We ran r2SCAN+rVV10 on C8H14O6 (P21) and found that its energy offset between the first and second valence bands is 0.00 eV. When CdLa2BaO5 (No. 140) is calculated with DFT-r2SCAN, the energy offset between the first and second valence bands is 0.00 eV. When NaMgScCl6 (P-31c) is calculated with r2SCAN+rVV10, the energy offset between the first and second valence bands is 0.01 eV. We ran r2SCAN+rVV10 on AlInP2S8 (No. 16) and found that its energy offset between the first and second valence bands is 0.41 eV.